First-principles data

DFT-HSE06 run on A-lanthana, Al_La–Y_La center, charge -1, spin 1/2, about Cs symmetry, nucleus: La with 7 O at 2.36 to 2.72 Å, 6.96 Å from the atom with the most spin (remark: the isotropic part lacks core polarization) finished: ¹³⁹La Fermi contact hyperfine coupling = 12.3 MHz, anisotropic HF constant b of ¹³⁹La (defined by A∥ = a + 2b) = -0.28 MHz